Calculations on gaseous WF (name: tungsten monofluoride) with binary-encounter-Bethe (BEB) theory on G0W0 levels//ωB97X-D3(BJ) (remark: not checked against measurements) yield a k_ion (Maxwellian electrons, kBT = 2 eV) of 6.7e-16 m³/s, a k_ion (Maxwellian electrons, kBT = 3 eV) of 3.8e-15 m³/s, a k_ion (Maxwellian electrons, kBT = 5 eV) of 1.8e-14 m³/s and a k_ion (Maxwellian electrons, kBT = 10 eV) of 7e-14 m³/s. Calculations on the vacancy-Ca pair (V_O–Ca_Al) in alpha-Al2O3 (charge 0, spin 1/2, about C1 symmetry, nucleus: O with 4 Al at 1.85 to 1.98 Å, 1.96 Å from the atom with the most spin) with HSE06 yield an a_iso(¹⁷O) of -48.4 MHz, an axial component of the ¹⁷O hyperfine tensor, (A∥ − A_iso)/2 of -6.99 MHz, a ¹⁷O quadrupolar coupling constant CQ of 2.63 MHz, an EFG asymmetry parameter η of 0.50, a Voronoi spin population of the atom of 0.048 electrons and a s-orbital spin population in the atom's PAW sphere of 0.005 electrons. With CCSD(T)//ωB97X-D3(BJ), we obtain for the gas-phase reaction Al(CH3)3 + PH3 → Al(CH3)2(PH2) + CH4 (remark: the same calculation in ωB97M-V missed its lab check on activation energies) a H(TS) − H(separated reactants) at 298 K on the singlet (S = 0) surface of 90.0 kJ/mol. With HSE06-D3(BJ)//r2SCAN+rVV10, we obtain for the reaction O-Si(OEt)3* + OH → O-Si(OEt)2(OCHMe)* + H2O (hydrogen abstraction by a radical; following O-H* + Si(OEt)4 → O-Si(OEt)3* + EtOH; the grafted Si is bonded to one O of the surface) on α-cristobalite SiO2(101) with 4.9 single silanols per nm² (1.63 nm² cell) (remark: not checked against measurements; no saddle was found) an overall barrier Eb (biggest climb from any state to a downstream state, up to and including desorption) of 0.67 eV. Calculations on the reaction Ru(chd)(CO)3* → Ru(cyclo[CH2CHCHCHCHCH])(CO)3* + H* on Al/Ru-terminated RuAl(110) (chd: 1,3-cyclohexadiene) with harmonic transition-state theory on rev-vdW-DF2 (remark: this method missed its lab check on barriers; a ligand is bound by another atom than usual; the barrier may be far too high, as the path may not begin at the reactant's lowest pose) yield a log₁₀(k_−1/s⁻¹), reverse step, per site with θ = 1 for each reacting adsorbate, T = 300 °C of -4.0. Calculations on the aqueous cleavage of the Si-Ge bond of SiH2(GeH3)-GeH3 (a cluster model of SiGe) by F⁻ with NH4⁺ (3 further explicit waters, etchant at 1 mol/L, its parts already together, associative path) with ωB97M-V/SMD//B3LYP-D4 (remark: this method missed its lab check) yield an electronic energy change from the isolated reactants to the product complex of -69.8 kJ/mol. Calculations on a neutral S atom on Si's site in clean Si(001)-(2×1) under +1.5% biaxial strain (2.44 nm² slab cell) with RPBE//r2SCAN+rVV10 (remark: r2SCAN+rVV10 missed its lab check; includes a rearrangement of the surface; its electronic state is in doubt; may include the trapping of the dopant's carrier; the reference's carrier lies at the surface, so it depends on that one's depth) yield a segregation energy from the ninth to the second atomic layer, negative if favourable of -1.12 eV, an E_seg(9→3), inter-row site, negative = favourable of -0.24 eV and a fourth-layer segregation energy under a dimer row, referenced to the ninth layer, negative if favourable of -1.69 eV. Calculations on an In atom (with a share of the trapped electrons; neighbours O at 2.06, 2.08, 2.20 and 2.24 Å; nearest metal In at 3.01 Å; 1.96 Å from the defect) at an O vacancy (charge 0; the missing O was bonded to 3 In and 1 Ga; nearest metals In at 1.7 Å, In at 2.0 Å, Ga at 2.4 Å, In at 2.7 Å and In at 3.6 Å) in non-crystalline In-Ga oxide of metal composition In:Ga = 3:1 with r2SCAN (remark: a learned potential made the glass) yield an increase in s-electron count within the atomic sphere relative to the same atom without the defect of 0.05. Calculations on an O atom (in C2H5O; bonded to C, and to 2 Hf of the surface) of reacted Si(OEt)4 (split into C6H15O3Si (on Hf and O) and C2H5O (on Hf)) on clean m-HfO2(001) (coverage = 0.95/nm2) with r2SCAN ΔSCF on r2SCAN+rVV10 geometries (remark: not checked against measurements; the surface is metastable, as it has a lower form; other products may be lower) yield an O 1s XPS chemical shift with respect to gaseous tetraethyl orthosilicate (O bonded to C and Si) of -0.47 eV, an initial-state part of the O 1s shift (relative to O bonded to C and Si in gaseous Si(OEt)4) of 1.36 eV and a final-state (screening) part of the O 1s shift (relative to O bonded to C and Si in gaseous Si(OEt)4) of -1.83 eV. Calculations on the O-Hf pair (O_i–Hf_In) in bixbyite In2O3 (lowest-energy configuration for each charge state) with HSE06 (remark: not checked against measurements) yield a relaxation volume for q = -1, EF at the VBM of 6.6 Å3, a charge-state -1 relaxation volume, Fermi level pinned to the conduction band edge of 0.6 Å3, a min. slope of formation energy vs. (001) biaxial tensile strain across orientational variants of the defect, q = -1, EF = VBM of -79 meV/%, a largest (most positive) strain derivative of the formation energy among defect orientations, (001) biaxial tension, charge state -1, Fermi level at the valence band maximum of -66 meV/%, a minimum ∂E_form/∂ε over orientations, uniaxial tension along [110] with lateral relaxation, charge state -1, Fermi level at Ev of -52 meV/% and a max ∂E_form/∂ε for [110] uniaxial stress, tension positive, maximum taken over orientations, charge state q = -1, εF = VBM of 5 meV/%. With harmonic transition-state theory on r2SCAN+rVV10//rev-vdW-DF2, we obtain for the reaction Ru(chd)(CO)3* → Ru(cyclo[CH2CHCHCHCHCH])(CO)3* + H* on Ru(10-15) precovered with 5.9 CO per nm² (1.69 nm² cell, chd: 1,3-cyclohexadiene) (remark: the same calculation in rev-vdW-DF2 missed its lab check on clean surfaces' barriers; an adsorbate's ring lies on the surface, and has nearly left its metal; an adsorbed state may be short-lived; the barrier may be far too high, as the path may not begin at the reactant's lowest pose) a log₁₀(k_−1/s⁻¹), reverse step, per site with θ = 1 for each reacting adsorbate, T = 300 °C of -10.8. With PBEsol + non-self-consistent spin-orbit coupling on rescaled r2SCAN geometries, we obtain for a free-standing [110] NW (diameter 0.65 nm) of Pt2Si in I4/mmm (12 atoms per unit cell, composition Pt8Si4, T = 300 K, transport along the wire axis) (remark: not checked against measurements; partly reconstructed from the ideal cut; very sensitive to the Fermi level) a conductance in the ballistic limit of 1.42 G₀, a ballistic conductance per unit cross-sectional area of 0.333 ×10¹⁵ S/m², a Sharvin conductance per unit area relative to the bulk value of 0.646 and a conductivity normalised by its bulk value at the same constant τ of 0.293. Calculations on a Si atom (in SiH3; bonded to 3 H, and to Pt of the surface) of the adsorbed product of the step SiH4 → SiH3* + H* on Pt(111) (clean surface) (coverage = 0.94/nm2) with PBEsol ΔSCF on r2SCAN+rVV10 geometries (remark: its lab check passed, but had no case like this; the program warned about the relaxation's electronic state; the product may have lower forms) yield a Si 2p3/2 core-level binding energy relative to EF (calibrated against one experimental peak) of 99.03 eV. Calculations on Li on Ga's site next to N on O's site in β-Ga2O3 in C2/m (charge 0, spin 1/2, on the O site with 3 Ga at a mean 1.91 Å and the Ga site with 6 O at a mean 2.00 Å, about C1 symmetry, nucleus: Ga with 5 O at 1.94 to 2.03 Å and 1 N at 2.11 Å, 2.11 Å from the atom with the most spin) with DD-PBE0 on HSE06 geometries (remark: the isotropic part lacks core polarization) yield an isotropic hf interaction constant a of ⁶⁹Ga of -56.6 MHz and an axial hyperfine coupling constant b of ⁶⁹Ga (with A∥ = a + 2b) of 1.21 MHz. Calculations on cyclo[C(CHCH3)CH(O)CHCHCH](ads) + O(ads) → cyclo[C(CHCH2)CH(O)CHCHCH](ads) + OH(ads) on Rh(100) with RPBE//rev-vdW-DF2 yield an activation energy Ea (reference: reactants adsorbed separately) of 1.09 eV. With r2SCAN with half a core hole, we obtain for an O atom (neighbours In at 2.11 Å (which has 6 O), In at 2.16 Å (5 O), In at 2.17 Å (6 O), In at 2.37 Å (6 O)) in reduced-density amorphous InGaZnO4 (ρ = 5.24 g cm⁻³) (defect-free, melt-quenched sample 8, broadened by 1 eV, energy scale aligned to the experimental peak of ZnO) (remark: not checked against measurements; a learned potential made the glass) a X-ray absorption cross-section σ at O K-edge peak 1 of 3 of 1.50 Mb, an O K-edge XANES peak height (absolute cross section, 2nd of 3 peaks) of 1.26 Mb and a peak absorption cross section σ_peak at the oxygen K edge (3rd peak out of 3) of 0.42 Mb.